Calculated properties

r²SCAN gives vacancy-mediated migration of Ir in zirconium mononitride [Fm-3m, no. 225] (N-site substitutional–vacancy pair, vacancy also on the N site) (remark: not checked against measurements) a solute–vacancy binding energy (positive = attractive) of 0.02 eV.

r²SCAN gives vacancy-mediated migration of Ti in ruthenium monosilicide [Pm-3m, no. 221] (Si-site substitutional–vacancy pair, vacancy also on the Si site) (remark: not checked against measurements) a solute–vacancy binding energy (positive = attractive) of 0.05 eV.

RPBE on r²SCAN geometries predicts that Pt migration by the vacancy mechanism in ZrSi2 [Cmcm] (on Zr's site, paired with a vacancy of Zr, axes c < a < b) (remark: not checked against measurements; the host rearranges differently round the pair and the lone vacancy) has a solute–vacancy binding energy (positive = attractive) of 0.06 eV.

RPBE on r²SCAN geometries predicts that vacancy-mediated migration of Os in vanadium mononitride [P-6m2, no. 187] (N-site substitutional–vacancy pair, vacancy also on the N site) (remark: not checked against measurements; the host rearranges differently round the pair and the lone vacancy) has a solute–vacancy binding energy (positive = attractive) of 1.72 eV.

PBEsol on r²SCAN geometries gives vacancy-mediated migration of Y in ScAl [Pm-3m, no. 221] (Sc-site substitutional–vacancy pair, vacancy also on the Sc site) (remark: not checked against measurements) a solute–vacancy binding energy (positive = attractive) of 0.11 eV.